Calculated properties

Al3BN2Sb2 (Pm) was studied in BEEF-vdW, where its computed E_g equals 0.00 eV.
Li2Ba2SbBi (P-6m2) was studied in PET-MAD-S 1.6 (machine-learned potential) (remark: without LO-TO splitting), where its maximum zone-center phonon frequency (no LO-TO splitting) equals 317 cm^-1.
HgF (I4/mmm) (at p = 1.5 GPa) was studied in r²SCAN+D3(BJ) (remark: doubtful: two programs disagree under rev-vdW-DF2), where its computed E_g equals 1.28 eV.
Within r²SCAN+SOC, BiGa₂Pd₈ (C2/m) (remark: doubtful: it includes the strain energy of another functional's geometry) is found to have an E_f of -0.41 eV atom⁻¹.